First-principles data

monoclinic (P21/c) Hf0.5Zr0.5O2 with La on 12.5% of the cation sites and W on 6.25% of the cation sites, stress-free, one quasi-random Hf13Zr13La4W2O64 cell / HSE06 (remark: the monoclinic phase is strongly distorted; linear only in small fields) / mean static dielectric constant at fixed strain 26.1 / smallest principal component of the clamped static dielectric tensor 18.5 / intermediate principal component of the static permittivity tensor (clamped) 28.6 / maximum principal static dielectric constant, strain-clamped 31.1
t-phase Hf0.5Zr0.5O2 (space group P42/nmc) with 6.25 cation% Ti, polar-phase (111) in-plane lattice, ε∥ = +1%, this phase in its lowest-energy epitaxial orientation, single quasirandom Hf15Zr15Ti2O64 supercell / LDA (remark: the same calculation in r2SCAN+rVV10 missed its lab check) / mean static dielectric constant at fixed strain 46.5 / static κ normal to the film at fixed strain, fourfold axis about 55° off the film normal 39.1 / smallest principal component of the clamped static dielectric tensor 20.1 / intermediate principal component of the static permittivity tensor (clamped) 51.0 / maximum principal static dielectric constant, strain-clamped 68.6
charge-compensated Gd/Sc co-doped polar orthorhombic Hf0.5Zr0.5O2 (Pca2_1) with Gd on 6.25% and Sc on 6.25% of cation sites and vacancies on 3.12% of O sites, zero stress, one Hf14Zr14Gd2Sc2O62 special quasirandom structure (SQS) / r²SCAN+rVV10 (remark: the polar phase is strongly distorted) / mean static dielectric constant at fixed strain 26.4 / static dielectric constant along the long a axis at fixed strain 21.0 / clamped static relative permittivity along b 26.6 / clamped static relative permittivity along the polar axis c 31.6
Mg-substituted rutile TiO2 (8-f.u. supercell, 1 Mg_Ti, 1 oxygen vacancy), monodomain (110) epilayer, -2% biaxial strain, most stable arrangement identified, sp. gr. Cm, ideal rutile crystal axes a ≤ b, constant-strain conditions at 0 K / r²SCAN+rVV10 with PBEsol's Born charges and ε∞ (remark: this method missed its lab check; for one orientation of the dopants; the cell is polar, so this may be a frozen ferroelectric's response; undoped rutile TiO2 comes out much too soft) / mean static relative permittivity 46.3 / through-thickness static relative permittivity 65.8 / zero-frequency relative permittivity along a 48.0 / static permittivity εb 48.0 / static dielectric constant along c 43.0
anatase TiO2 with 2 Er for Ti and 1 O vacancy in 12 formula units, lowest arrangement found, stress-free, space group P1, the ideal anatase cell's axes a ≤ b, single domain at 0 K and fixed strain / r²SCAN+rVV10 with PBEsol's Born charges and ε∞ (remark: this method missed its lab check; the cell is polar, so this may be a frozen ferroelectric's response) / mean static relative permittivity 34.5 / zero-frequency relative permittivity along a 50.1 / static permittivity εb 31.9 / static dielectric constant along c 21.6
monoclinic P21/c ZrO2 doped with 3.12% Ti on the cation sites, zero stress, one Zr31TiO64 special quasirandom structure (SQS) / PBEsol / mean static dielectric constant at fixed strain 21.2 / smallest principal component of the clamped static dielectric tensor 17.2 / intermediate principal component of the static permittivity tensor (clamped) 22.2 / maximum principal static dielectric constant, strain-clamped 24.4
P42/nmc tetragonal HfO2, Nd on 18.8% of cation sites, compensating O vacancies on 4.69% of O sites, zero stress, one Hf26Nd6O61 special quasirandom structure (SQS) / r2SCAN (remark: the same calculation in r2SCAN+rVV10 missed its lab check; the tetragonal cell is distorted, and is tetragonal only on average; nearer to cubic than to tetragonal) / mean static dielectric constant at fixed strain 28.4 / smallest principal component of the clamped static dielectric tensor 25.3 / intermediate principal component of the static permittivity tensor (clamped) 27.2 / maximum principal static dielectric constant, strain-clamped 32.7
polar Pca2₁ ZrO2 with cation-site fractions of 3.12% La and 3.12% Nb, zero stress, one Zr30LaNbO64 special quasirandom structure (SQS) / LDA / mean static dielectric constant at fixed strain 25.7 / static dielectric constant along the long a axis at fixed strain 22.1 / clamped static relative permittivity along b 28.0 / clamped static relative permittivity along the polar axis c 26.9
Mg-substituted rutile TiO2 (8-f.u. supercell, 1 Mg_Ti, 1 oxygen vacancy), (101) film with in-plane lattice fixed to MoO2, most favorable arrangement found, P1 symmetry, in the ideal rutile frame, one domain, fixed-cell response at 0 K / LDA (remark: the same calculation in r2SCAN+rVV10 missed its lab check; for one orientation of the dopants; the cell is polar, so this may be a frozen ferroelectric's response; undoped rutile TiO2 comes out much too soft) / mean static relative permittivity 105 / through-thickness static relative permittivity 102 / zero-frequency relative permittivity along a 82.3 / static permittivity εb 81.8 / static dielectric constant along c 152
tetragonal (P42/nmc) Hf0.5Zr0.5O2 with Ga on 12.5% of the cation sites and compensating vacancies on 3.12% of the O sites, clamped to the polar phase's (001) plane at -2% biaxial strain, in its own lowest orientation, one quasi-random Hf14Zr14Ga4O62 cell / r2SCAN (remark: the same calculation in r2SCAN+rVV10 missed its lab check; the tetragonal cell is distorted, and is tetragonal only on average) / mean static dielectric constant at fixed strain 26.7 / out-of-plane static permittivity at fixed strain, fourfold axis in plane 30.0 / smallest principal component of the clamped static dielectric tensor 23.1 / intermediate principal component of the static permittivity tensor (clamped) 26.4 / maximum principal static dielectric constant, strain-clamped 30.5
Ce-doped polar orthorhombic ZrO2 (Pca2₁) with Ce on 3.12% of cation sites, zero stress, one Zr31CeO64 special quasirandom structure (SQS) / LDA / mean static dielectric constant at fixed strain 25.2 / static dielectric constant along the long a axis at fixed strain 21.8 / clamped static relative permittivity along b 27.3 / clamped static relative permittivity along the polar axis c 26.6
tetragonal (P42/nmc) ZrO2 with Mg on 3.12% of the cation sites and compensating vacancies on 1.56% of the O sites, stress-free, one quasi-random Zr31MgO63 cell / HSE06 (remark: the same calculation in r2SCAN+rVV10 missed its lab check) / mean static dielectric constant at fixed strain 52.9 / smallest principal component of the clamped static dielectric tensor 19.2 / intermediate principal component of the static permittivity tensor (clamped) 67.0 / maximum principal static dielectric constant, strain-clamped 72.6